DFT results

Within PBEsol, Sc3Sb2Se (space group Immm, orthorhombic) is found to have a density of states within about 0.2 eV of the Fermi level of 0.373 states/eV per atom.

Within AM05, BaCaPCl (space group R3m) is found to have a computed band gap of 1.46 eV.

Within HSE06+D3(BJ), ZrHf2Te3S2Se (space group Cm, monoclinic) is found to have a volume of 25.7 Å³ per atom.

Within LAK, GaAlPSb (space group R3m) is found to have a volume of 25.4 Å³ per atom.

TiGeTe (space group P4/nmm, tetragonal) was studied in MACE-MPA-0 (machine-learned potential) (remark: without LO-TO splitting), where its highest zone-center phonon frequency equals 260 cm⁻¹.

Within HISS, the indium gallium phosphide InGa2P3 (space group C2/m, monoclinic) is found to have a computed smallest direct gap of 1.764 eV.

intermetallic Ta4Mo3 (space group P6/mmm, hexagonal) was studied in HSE06, where its elastic constant C33 equals 364.9 GPa, its elastic constant C44 equals 46.43 GPa, its Poisson's ratio (Hill average) equals 0.360, its longitudinal speed of sound in a polycrystal equals 4.864 km/s, its transverse speed of sound in a polycrystal equals 2.276 km/s and its elastic Debye temperature equals 294.6 K.

KBrF2 (space group P6_3/mmc, hexagonal) was studied in r2SCAN, where its mean electron effective mass equals 1.09 electron masses.

Within HSE06, SnCdCuAgSeS3 (space group P1, triclinic) (+1.5% isotropic strain within the (010) plane) is found to have a computed band gap of 1.06 eV.

the indium gallium aluminum phosphide InGa3AlP5 (space group R3m, rhombohedral) was studied in rev-vdW-DF2, where its volume equals 21.9 Å³ per atom.

MgZn4Se5 (space group I-4) was studied in LDA, where its hole mass (harmonic mean over directions) equals 0.270 m_e, its shear modulus (Hill average) equals 23.58 GPa, its Young's modulus (Hill average) equals 63.76 GPa, its elastic constant C11 equals 97.08 GPa and its elastic constant C12 equals 55.54 GPa.

Within HSE06, the barium palladium silicide BaPdSi2 (space group R-3m, rhombohedral) is found to have a density of states within about 0.2 eV of the Fermi level of 0.303 states/eV per atom and a mean Fermi velocity of 6.375 10⁵ m/s.